HfZrO4 (space group Pc, no. 7), La_{Zr}-Si_{Hf}, polar orthorhombic phase, Hf and Zr in alternate (001) planes, charge 0, spin 1/2, about C1 symmetry, nucleus: O with 1 Si at 1.70 Å, 2 Zr at 2.27 to 2.41 Å and 1 Hf at 2.71 Å, 2.59 Å from the atom with the most spin
functional: r2SCAN on HSE06 geometries
remark: a lower, rearranged state exists
eQV_zz/h at the ¹⁷O nucleus: -3.91 MHz
local spin population from Voronoi analysis: 0.023 electrons

CC(CF3)O on Ir(100)
functional: optB88-vdW//rev-vdW-DF2
remark: the same calculation in rev-vdW-DF2 missed its lab check
formation energy w.r.t. CH4(g) + H2O(g) + HF(g) + H2(g): 4.86 eV

ZnO, Bi_{Zn}, N↑ − N↓ equivalent to 0 μB at q = +3 and 1 μB at q = +2
functional: r2SCAN + one-dimensional multiphonon theory with HSE06 coupling
remark: one charge would lose its carrier to a band; other routes probably dominate; such values missed their lab check badly, and real capture can be far faster
σn(T = 300 K) for direct multiphonon capture of an electron at a defect of charge +3: 7.7e-19 cm²

amorphous HfO2 with a surface OH density of 6.7 nm⁻², surface O atom (bonded to H and Hf, and to Al of the adsorbate; donating an H bond to O; level with the adsorbate-free surface's top heavy atom) beside reacted Al(NMe2)3 (turned into C6H19AlN3 (with H from the slab, on Hf and O)), surface coverage 0.84 nm⁻²
functional: r2SCAN+rVV10
remark: one small patch, and a learned potential made the glass; other products may be lower
r(O-H): 1.01 Å
r(O-Hf): 2.20 Å
O–Al bond length to the adsorbate: 1.74 Å
donated H-bond length (H···O): 1.51 Å

O dangling bond (backed by one Ge) with added H near the interface of GeO2 on Ge(001), 5.0 Å from interface 2 on the amorphous GeO2 side
functional: r²SCAN
remark: one site in one model; a lower structure may be missing; not checked against measurements
binding energy of H relative to an interstitial H 5.0 Å into the amorphous GeO2, EF at the valence-band maximum of Ge (positive = bound): 2.79 eV
H binding energy, EF at the center of the Ge band gap, reference interstitial H 5.0 Å into amorphous GeO2, positive when bound: 2.79 eV
binding energy of H relative to an interstitial H 5.0 Å into the amorphous GeO2, EF at the conduction-band minimum of Ge (positive = bound): 2.74 eV

the reaction Rh(CH2CHCH2)2* + O* → Rh(CH2CHCH2)* + CH2CH(CH2)O* on Rh(100)
functional: RPBE//rev-vdW-DF2
remark: only an estimate, as no saddle converged
energy barrier measured from the isolated adsorbed reactants: 1.07 eV

reaction of Ti(CH3O)3Cl with CH3OH to form Ti(CH3O)4 and HCl in the gas phase
functional: CCSD(T)//ωB97X-D3(BJ)
remark: the same calculation in ωB97M-V missed its lab check on transition metals' reaction enthalpies
heat of reaction ΔH at 298 K: 31.6 kJ mol⁻¹

bare Ru(0001), band of the Ru-C stretch of C bonded to Ni, O and Ru (mixed with the motion of the slab's own bonds; skeletal bend at Ni bonded to three C and three Ru; 2 modes per cell) at the reacting site after the step Ni(CO)4 → Ni(CO)3* + CO*, 1.0 nm² cell
functional: rev-vdW-DF2
remark: the product may have lower forms
average interatomic distance in the bonds that stretch: 1.947 Å

amorphous HfO2 film on amorphous InGa3Zn2O8, Hf atom (bonded to 6 O at 1.98 to 2.37 Å; 5.6 Å from the defect's centre; 1.3 Å into the amorphous HfO2 from the interface) at an O vacancy with added H (charge +3; 4.2 Å into the amorphous InGa3Zn2O8 from the interface) in a stack
functional: PBEsol ΔSCF on HSE06 geometries
remark: atoms' shifts narrowly missed their lab check; one small model of the interface; includes a wider rearrangement of the stack; atoms move off their sites; the passivant doesn't stay bonded at the defect; the frozen core made Hf's shifts 21% too large in test molecules
defect-induced shift in the Hf 4f binding energy of the same atom: 0.37 eV
Hf 4f binding-energy shift excluding final-state screening, vs. the same atom with no defect: 0.37 eV
final-state contribution to the Hf 4f core-level shift relative to the same atom without the defect: 0.00 eV

MoP (space group P-6m2, no. 187), B at a vacancy trap on the P sublattice, B at a site neighboring 6 Mo
functional: r2SCAN+rVV10 on rescaled r2SCAN geometries
remark: not checked against measurements
vacancy trapping energy of interstitial boron neglecting zero-point energy (positive when trapping is favorable): 4.50 eV
trapping energy of interstitial boron at the vacancy (positive if trapping is favourable, including r2SCAN zero-point energy): 4.51 eV

aqueous conversion of [Mn(C6H5O7)(OH)(H2O)4]²⁻ (distorted octahedral, sextet, ligand bound by 1 carboxyl O, protonated at alcohol O) to [Mn(C6H5O7)(OH)]²⁻ (tetrahedral, sextet, ligand bound by 1 alcohol OH and 2 carboxyl O, protonated at coordinated alcohol O), balanced by liquid water; ligand, in any protonation state: citrate
functional: r2SCAN-D4/SMD//B3LYP-D4 with no outer waters
remark: not checked against measurements
standard Gibbs energy change (ΔG°, 25 °C): -24.3 kJ mol⁻¹

one H atom on freestanding graphene with a di-vacancy
functional: RPBE-D3(0) on r2SCAN+rVV10 geometries
remark: r2SCAN+rVV10 missed the one such barrier measured; only between two bound sites, not for getting free; leaving the opening costs more; partly strain, at r2SCAN+rVV10's lattice constant; this method shows no barrier at that structure
penetration barrier relative to the lowest-energy binding site: -0.03 eV